Formula; Space group; Case; Method; Remark; Result
GeSiN2O; Cm; Ga substituting for Si, 1 in 6; GGA-PBEsol; doubtful; total spin moment per cell 0.987 μB
LiGd3Ag4; Im-3m; -; WC; -; magnetic moment 2.76 μ_B/atom